First-principles data

## melt-quenched amorphous InGaZnO₄ (quench rate 270 K/ps), H atom (neighbours In at 1.92 Å (which has 4 O), In at 2.06 Å (4 O); nearest O at 2.62 and 2.74 Å) at an O vacancy holding one H (charge +1; as H on metal; the missing O was bonded to 2 In and 2 Zn; nearest metals In at 1.9 Å, In at 2.4 Å, Zn at 2.8 Å, Zn at 2.8 Å and Zn at 3.0 Å)
LAK on r2SCAN geometries results
remark: such values missed their lab check, which had only other elements; a learned potential made the glass
²H QCC (C_Q): 0.031 MHz
quadrupolar asymmetry parameter ηQ: 0.78

## a-InGaZnO (In:Ga:Zn = 1:1:2), H atom (of a hydroxyl; nearest O at 0.984 and 1.81 Å; its O has Zn at 1.93 Å (which has 4 O), Zn at 2.05 Å (5 O), Zn at 2.06 Å (4 O)) at interstitial H (charge +1; as a hydroxyl; nearest metals Zn at 2.3 Å, Zn at 2.6 Å, Zn at 2.6 Å, In at 2.7 Å and In at 2.8 Å)
r2SCAN meta-GGA results
remark: such values missed their lab check, which had only other elements; a learned potential made the glass
²H QCC (C_Q): 0.233 MHz
quadrupolar asymmetry parameter ηQ: 0.02

## a-InGaZnO (In:Ga:Zn = 4:2:3), H atom (neighbours In at 1.87 Å (which has 5 O), In at 1.93 Å (5 O); nearest O at 2.35 and 2.52 Å) at interstitial H (charge -1; as H on metal; nearest metals In at 1.9 Å, In at 1.9 Å, Ga at 2.8 Å, Ga at 2.9 Å and In at 3.2 Å)
r2SCAN meta-GGA results
remark: such values missed their lab check, which had only other elements; a learned potential made the glass; usually not the lowest form at this charge
²H QCC (C_Q): 0.072 MHz
quadrupolar asymmetry parameter ηQ: 0.06

## In-Zn-O in the amorphous phase (In:Zn at. ratio 1:5), H atom (of a hydroxyl; nearest O at 1.022 and 1.54 Å; its O has Zn at 2.00 Å (which has 5 O), Zn at 2.00 Å (4 O), Zn at 2.02 Å (4 O)) at interstitial H (charge +1; as a hydroxyl; nearest metals Zn at 2.4 Å, Zn at 2.4 Å, Zn at 2.4 Å, Zn at 2.5 Å and Zn at 2.5 Å)
r2SCAN meta-GGA results
remark: such values missed their lab check, which had only other elements; a learned potential made the glass
²H QCC (C_Q): 0.143 MHz
quadrupolar asymmetry parameter ηQ: 0.04

## a-InGaZnO (In:Ga:Zn = 1:3:2), H atom (neighbours Ga at 1.72 Å (which has 3 O), Zn at 1.77 Å (3 O); nearest O at 2.84 and 2.98 Å) at an O vacancy holding one H (charge +1; as H on metal; the missing O was bonded to 2 Ga and 1 Zn; nearest metals Ga at 1.9 Å, Zn at 1.9 Å, Ga at 2.4 Å, Ga at 3.7 Å and Zn at 3.9 Å)
LAK on r2SCAN geometries results
remark: such values missed their lab check, which had only other elements; a learned potential made the glass
²H QCC (C_Q): 0.064 MHz
quadrupolar asymmetry parameter ηQ: 0.33

## a-InGaZnO (In:Ga:Zn = 2:3:1), H atom (neighbours In at 1.79 Å (which has 5 O), Ga at 1.83 Å (4 O); nearest O at 2.33 and 2.38 Å) at interstitial H (charge -1; as H on metal; nearest metals In at 1.8 Å, Ga at 1.8 Å, Zn at 2.8 Å, Ga at 3.0 Å and In at 3.1 Å)
HSE06 on r2SCAN geometries results
remark: such values missed their lab check, which had only other elements; a learned potential made the glass; usually not the lowest form at this charge
²H QCC (C_Q): 0.078 MHz
quadrupolar asymmetry parameter ηQ: 0.15

## amorphous In-Ga oxide (In:Ga = 3:1), H atom (of a hydroxyl; nearest O at 0.988 and 1.78 Å; its O has In at 2.18 Å (which has 6 O), In at 2.21 Å (5 O), In at 2.24 Å (6 O)) at interstitial H (charge +1; as a hydroxyl; nearest metals In at 2.5 Å, In at 2.6 Å, In at 2.8 Å, In at 2.9 Å and In at 2.9 Å)
r2SCAN meta-GGA results
remark: such values missed their lab check, which had only other elements; a learned potential made the glass
²H QCC (C_Q): 0.228 MHz
quadrupolar asymmetry parameter ηQ: 0.05

## a-InGaZnO (In:Ga:Zn = 2:1:2), H atom (neighbours Zn at 1.79 Å (which has 4 O), In at 1.83 Å (5 O); nearest O at 2.50 and 2.64 Å) at interstitial H (charge -1; as H on metal; nearest metals Zn at 1.8 Å, In at 1.8 Å, Zn at 3.0 Å, Ga at 3.0 Å and In at 3.0 Å)
r2SCAN meta-GGA results
remark: such values missed their lab check, which had only other elements; a learned potential made the glass; usually not the lowest form at this charge; includes a lasting rearrangement of the glass
²H QCC (C_Q): 0.072 MHz
quadrupolar asymmetry parameter ηQ: 0.07

## amorphous Ga-Zn oxide (Ga:Zn = 1:1), H atom (neighbours Zn at 1.72 Å (which has 4 O), Zn at 1.76 Å (4 O); nearest O at 2.52 and 2.59 Å) at interstitial H (charge -1; as H on metal; nearest metals Zn at 1.7 Å, Zn at 1.8 Å, Ga at 2.5 Å, Zn at 3.1 Å and Ga at 3.3 Å)
LAK on r2SCAN geometries results
remark: such values missed their lab check, which had only other elements; a learned potential made the glass; usually not the lowest form at this charge; the sign means little, as η is near 1
²H QCC (C_Q): 0.041 MHz
quadrupolar asymmetry parameter ηQ: 0.95

## In-Zn-O in the amorphous phase (In:Zn at. ratio 2:1), H atom (neighbours Zn at 1.74 Å (which has 3 O), In at 1.90 Å (5 O); nearest O at 2.46 and 2.48 Å) at an O vacancy holding one H (charge -1; as H on metal; the missing O was bonded to 3 In and 1 Zn; nearest metals Zn at 1.8 Å, In at 1.8 Å, In at 2.2 Å, Zn at 2.9 Å and In at 3.2 Å)
LAK on r2SCAN geometries results
remark: such values missed their lab check, which had only other elements; a learned potential made the glass; it may ionize in a larger cell; metals trap two of the electrons, and in HSE06 such forms are almost never as stable as charge +1
²H QCC (C_Q): 0.054 MHz
quadrupolar asymmetry parameter ηQ: 0.39

## amorphous-phase Ga₂O₃, H atom (of a hydroxyl; nearest O at 0.983 and 1.92 Å; its O has Ga at 1.88 Å (which has 4 O), Ga at 1.99 Å (5 O)) at interstitial H (charge +1; as a hydroxyl; nearest metals Ga at 2.4 Å, Ga at 2.5 Å, Ga at 2.7 Å, Ga at 3.1 Å and Ga at 3.3 Å)
HSE06 on r2SCAN geometries results
remark: such values missed their lab check, which had only other elements; a learned potential made the glass; includes a lasting rearrangement of the glass
²H QCC (C_Q): 0.238 MHz
quadrupolar asymmetry parameter ηQ: 0.10

## amorphous In2O3, H atom (of a hydroxyl; nearest O at 0.967 and 2.33 Å; its O has In at 2.16 Å (which has 5 O), In at 2.33 Å (5 O), In at 2.34 Å (6 O)) at interstitial H (charge +1; as a hydroxyl; nearest metals In at 2.7 Å, In at 2.7 Å, In at 2.7 Å, In at 2.8 Å and In at 2.9 Å)
HSE06 on r2SCAN geometries results
remark: such values missed their lab check, which had only other elements; a learned potential made the glass
²H QCC (C_Q): 0.299 MHz
quadrupolar asymmetry parameter ηQ: 0.03

## a-InGaZnO (In:Ga:Zn = 1:3:6), H atom (of a hydroxyl; nearest O at 0.976 and 2.18 Å; its O has Zn at 2.02 Å (which has 5 O), Zn at 2.08 Å (4 O), In at 2.41 Å (3 O)) at interstitial H (charge -1; as a hydroxyl; nearest metals Zn at 2.4 Å, Zn at 2.4 Å, In at 2.6 Å, Zn at 2.7 Å and Zn at 2.7 Å)
LAK on r2SCAN geometries results
remark: such values missed their lab check, which had only other elements; a learned potential made the glass; metals trap two of the electrons, and in HSE06 such forms are almost never as stable as charge +1
²H QCC (C_Q): 0.267 MHz
quadrupolar asymmetry parameter ηQ: 0.03